Calculated properties

1. MnCo4Al5 in P4/mmm, (110) surface, 8.0 Å film: HISS (remark: doubtful: it includes the strain energy of another functional's geometry) surface energy 1.66 J m⁻²
2. ScGe<sub>3</sub>(001) in Cmcm, film 5.7 angstroms in thickness: r²SCAN surface energy 1.15 J m⁻²
3. BaYAg<sub>2</sub>(110) in P4/mmm, film 5.3 angstroms in thickness: MS-PBEl (remark: doubtful: it includes the strain energy of another functional's geometry) surface energy 0.60 J m⁻²
4. LaAg<sub>2</sub>Al<sub>2</sub>(100) in P4/nmm, film 11.0 angstroms in thickness: r²SCAN surface energy 1.19 J m⁻²
5. BaZnO2 in Pna21, (010) surface, 11.0 Å film: TM (remark: doubtful: it includes the strain energy of another functional's geometry) surface energy 0.59 J m⁻²
6. ordered Rb<sub>0.5</sub>Na<sub>0.5</sub>HgBr<sub>3</sub>(11-20) in R-3, film 10.7 angstroms in thickness: r²SCAN surface energy 0.10 J m⁻²
7. Nb<sub>2</sub>VSe<sub>4</sub>(010) in C2/m, film 8.6 angstroms in thickness: BEEF-vdW (remark: not the ground state; doubtful: it includes the strain energy of another functional's geometry) surface energy 0.98 J m⁻²
8. Ag<sub>2</sub>Zn<sub>8</sub>Ga(100) in C2/m, film 6.7 angstroms in thickness: DFT-LDA (remark: doubtful: it includes the strain energy of another functional's geometry) surface energy 1.10 J m⁻²
9. ScZrNi2 in Fm-3m, (110) surface, 11.1 Å film: GGA-PBEsol surface energy 1.53 J m⁻²
10. ZrAuGa in Pnma, (001) surface, 11.8 Å film: r²SCAN surface energy 1.99 J m⁻²
11. AlSiP<sub>3</sub>(001) in Pnma, film 6.1 angstroms in thickness: HSE surface energy 0.43 J m⁻²
12. KO<sub>3</sub>I(010) in P2<sub>1</sub>/m, film 12.7 angstroms in thickness: GGA-PBEsol surface energy 0.16 J m⁻²
13. Zr2PtGe2 in C2/m, (100) surface, 8.9 Å film: vdW-DF-cx (remark: doubtful: it includes the strain energy of another functional's geometry) surface energy 2.10 J m⁻²
14. Sc<sub>6</sub>Ge<sub>2</sub>PTe<sub>3</sub>(010) in C2/m, film 17.7 angstroms in thickness: DFT-LDA (remark: doubtful: it includes the strain energy of another functional's geometry) surface energy 1.38 J m⁻²
15. ZrTiAg in P4/nmm, (101) surface, 9.7 Å film: HSE (remark: doubtful: it includes the strain energy of another functional's geometry) surface energy 1.88 J m⁻²
16. CdSn3Se4 in R-3m, (10-10) surface, 6.0 Å film: DFT-LDA (remark: doubtful: it includes the strain energy of another functional's geometry) surface energy 0.46 J m⁻²
17. FeIrPt6 in I4/mmm, (100) surface, 9.6 Å film: HSE (remark: doubtful: it includes the strain energy of another functional's geometry) surface energy 2.32 J m⁻²
18. CaCuBi in P-62m, (10-10) surface, 6.2 Å film: r²SCAN surface energy 0.81 J m⁻²
19. TiNb4Mo5 in P4/mmm, (101) surface, 12.5 Å film: BEEF-vdW (remark: doubtful: it includes the strain energy of another functional's geometry) surface energy 2.93 J m⁻²
20. LaRh<sub>2</sub>Zn<sub>5</sub>(010) in Immm, film 7.5 angstroms in thickness: HSEsol (remark: doubtful: it includes the strain energy of another functional's geometry) surface energy 1.16 J m⁻²
21. CuIrS<sub>2</sub>(110) in P2<sub>1</sub>/m, film 12.2 angstroms in thickness: r²SCAN (remark: doubtful: it includes the strain energy of another functional's geometry) surface energy 1.00 J m⁻²
22. Fr<sub>2</sub>TlAlF<sub>6</sub>(110) in Fm-3m, film 6.4 angstroms in thickness: GGA-PBEsol surface energy 0.22 J m⁻²
23. NiCu(10-11) in R-3m, film 4.3 angstroms in thickness: GGA-PBEsol surface energy 2.20 J m⁻²
24. NbNi2 in P63/mmc, (10-10) surface, 8.2 Å film: SevenNet-0 (machine-learned potential) surface energy 1.78 J m⁻²
25. Rh<sub>3</sub>Pt(100) in I4/mmm, film 7.6 angstroms in thickness: GGA-PBEsol surface energy 2.70 J m⁻²
26. Pt2AgGa2 in P4/mbm, (101) surface, 10.5 Å film: HISS (remark: doubtful: it includes the strain energy of another functional's geometry) surface energy 1.46 J m⁻²
27. MgLaYAg(110) in P4mm, film 10.6 angstroms in thickness: WC (remark: doubtful: it includes the strain energy of another functional's geometry) surface energy 0.97 J m⁻²
28. CoPSe(100) in P2<sub>1</sub>/c, film 5.5 angstroms in thickness: BEEF-vdW (remark: doubtful: it includes the strain energy of another functional's geometry) surface energy 0.53 J m⁻²
29. Ca3Pd2In3Ge in P-62m, (10-10) surface, 13.1 Å film: vdW-DF-cx (remark: doubtful: it includes the strain energy of another functional's geometry) surface energy 1.08 J m⁻²
30. La<sub>3</sub>AgAl<sub>3</sub>Ge<sub>2</sub>(10-10) in P-62m, film 18.9 angstroms in thickness: r²SCAN surface energy 0.92 J m⁻²
31. EuFeO3 in Pnma, (100) surface, 8.0 Å film: GGA-PBEsol (remark: not the ground state) surface energy 1.06 J m⁻²
32. Ca2Ag3In2 in C2/m, (100) surface, 15.3 Å film: rMS-RPBEl (remark: doubtful: it includes the strain energy of another functional's geometry) surface energy 0.62 J m⁻²